Computed values

monoclinic W6AlGa2C3 (tungsten aluminum gallium carbide) in Cm, #8 was studied in SevenNet-0 (machine-learned potential), where its formation energy equals -0.07 eV per atom.
Within MACE-MPA-0 (machine-learned potential), tetragonal LuAs2O4Cl in P4/mmm, #123 is found to have a formation energy of -1.89 eV per atom.